[ωB97X-D3(BJ)] bimolecular gas-phase insertion step GeH2 + In(CH3)3 → In(GeH2CH3)(CH3)2: d(In–C) of the broken bond in the product = 3.81 Å, MBO of the broken In–C bond in the product = 0.00, new In–Ge bond length in the product = 2.57 Å, In-Ge Mayer BO (bond formed, product) = 0.92, new Ge–C bond length in the product = 1.96 Å, Ge-C Mayer BO (bond formed, product) = 1.06